CSi5 in P3m1 by PBE => ΔE_f 0.3 eV per atom